Computed values

| crystal | case | theory | remark | isotropic ⁹¹Zr hyperfine coupling a [MHz] |
|---|---|---|---|---|
| m-zirconium(IV) oxide | nitrogen replacing oxygen (NO), charge 0, spin 1/2, on the O site with 3 Zr at a mean 2.09 Å, about C1 symmetry, nucleus: Zr with 6 O at 2.05 to 2.27 Å and 1 N at 2.12 Å, 2.12 Å from the atom with the most spin | hybrid DFT (HSE06) | this charge is never the stable one; the isotropic part is numerically unsure by about 3 MHz; the isotropic part lacks core polarization | 13.4 |